Simulation summary

## amorphous SiO2 with 4.1 OH per nm², reaction O-H* + Ru(tmm)(CO)3 → O-Ru(CO)3(tmm·H)* (Ru(tmm)(CO)3 = tricarbonyl(trimethylenemethane)ruthenium) at a full inhibitor layer of (dimethylamino)trimethylsilane (bound by SiMe3(NMe2) + H* → SiC3H9* + C2H7N; 2.8 per nm²), less one molecule per cell,, 1.45 nm² cell
r²SCAN+rVV10 results
remark: one patch of a glass that a learned potential made; the slab has a lower form
Bader net atomic charge of the reacting O at the saddle point: -1.51 e
Bader net atomic charge of the reacting H at the saddle point: 0.25 e
Bader net atomic charge of the reacting Ru at the saddle point: 0.97 e
Bader net atomic charge of the reacting C at the saddle point: -0.18 e